Computed values

Compound & Symmetry & System & Theory & Remark & Result \\
\hline
Ti/ZnSe(3 ML)/GaAs(110) & - & - & DFT-PBEsol & - & interfacial separation energy 1.02 J/m2 \\
tetragonal yttrium oxide chloride & - & - & DFT-r2SCAN & - & ρ 4.59 g/cc; signed distance to the hull of all other phases (positive above) 19 meV/atom; atomisation energy per atom 6.16 eV per atom \\
single Ti dopant in ZrO$_{2}$ at a relative chemical potential Δμ(O) of −3 eV & - & - & DFT-HSE06 & Fermi level 2 eV below the conduction edge & E$_{form}$ 0.410 eV \\
Ge in Si(001) at −2.3% strain under Sb at Δμ = −0.33 eV & - & - & our DFT code (r2SCAN) & - & surface energy γ 0.691 J/m2; potential at the clearing threshold -1.01 eV; distance in chemical potential to a phase boundary 0.68 eV; ΔE (segregation) -0.0570 eV \\
CdTe doped to 10^17 atoms/cm³ with phosphorus and to 10^17.5 atoms/cm³ with sulfur (grown at 900 °C, anion share 0.1) & - & - & VASP (PBEsol) & - & log₁₀(p/cm⁻³) 16.93; log10 of the compensating charge density in cm⁻³ 16.34; chemical-potential supersaturation -0.819 eV \\
ThMgAc$_{2}$O$_{6}$ & P4/mmm & - & DFT-r2SCAN & - & V/N 15.6 A^3/atom \\
AlMg$_{3}$P$_{3}$ & P6$_{3}$mc & - & DFT-r2SCAN & - & V/N 20.1 A^3/atom \\
In$_{2}$Pt & Fm$\bar{3}$m & (110) surface & r2SCAN+rVV10 & - & work function Φ 4.50 eV \\
Al$_{36}$Ga$_{12}$N$_{48}$:Se at a strain of +2% & - & - & our DFT code (r2SCAN, Freysoldt) & - & depth of the (+/−) level -0.602 eV; U_eff 1.31 eV \\
Pa2NiIn4Te2 & I4/mmm & - & DFT-r2SCAN & - & magnetic moment 0.00 μ_B/atom \\
4H-SiC:Al ([Al] = 10^18.4 cm⁻³, growth temperature 1600 °C, anion share 1) & - & - & HSE06 with charged-cell correction & - & E$_{A}$ − E$_{V}$ 0.213 eV \\
RbNa2BO3 & Pmmn & - & a calculation of Eu²⁺'s light (r2SCAN+U ΔSCF and a learned potential's force constants) & - & emission linewidth of Eu²⁺ at T = 300 K 319 meV \\